crystal; space group; method; net magnetic moment [μB/atom]
Cl₃Zr; P2₁/m; r²SCAN+D4; 0.00
BaCuO₆Si₂; Cmcm; DFT-r2SCAN; 0.00
Mg₃Mn₃S₈V₂; P-3m1; DFT-r2SCAN; 0.00
Al₈MgSc₄; R3m; DFT-r2SCAN; 0.18
C₂CrK₃O₇; Cmmm; r²SCAN+U; 0.00
Br₆MnRu; P312; r²SCAN+U+rVV10; 0.38
F₄GaTl; P4/mbm; HSEsol; 0.00
BiNaO₂; P-3m1; DFT-r2SCAN; 0.00
D022 VPd3; I4/mmm; DFT-PBE; 0.00
BaCuO₂; Pnma; DFT-PBEsol; 0.00
BeF₄LiNa; P-3m1; DFT-r2SCAN; 0.00
Cs2RbCl3; Immm; r²SCAN+rVV10; 0.00
Ni₃RhTh₄; P2₁/m; DFT-r2SCAN; 0.00
BF₄Li; I-42m; DFT-r2SCAN; 0.00
LiSbSe₂; P-3m1; HSEsol; 0.00
ReP2H8Br6; Fm-3m; r²SCAN+rVV10; 0.00